rev-vdW-DF2 predicts that tetragonal Nb₃Si has a shortest Nb-Nb distance of 2.618 Å and a shortest Nb-Si distance of 2.579 Å. rev-vdW-DF2//r2SCAN+rVV10 predicts that the etch step *RuOCl + *Cl → RuOCl2(g) (the Ru is an adatom, and takes Cl from the terrace) on Ru(0001) with 1.0×10¹⁴ cm⁻² Cl adsorbed on the terrace (1.01 nm² supercell) (remark: not checked against measurements; a higher saddle may lie on the way; its electronic state is in doubt; the open-shell product is less sure) has an overall barrier (largest rise from any state to a later one, desorption included) of 5.63 eV. RPBE//rev-vdW-DF2 gives the reaction Mo((CH3)3CN)2(N(CH3)2)2* → Mo(CH3C(CH2)(CH3)N)((CH3)3CN)(N(CH3)2)2* + H* on Mo(110) precovered with 14.3 Zn per nm² (supercell area of 1.75 nm²) (remark: the reactant is unbound in this method, so this means little) an activation barrier from the adsorbed reactant of 2.22 eV. r2SCAN predicts that Cu3Au-type HfIr₃ (remark: not checked against measurements) has a squared Drude plasma energy of 36.1 eV².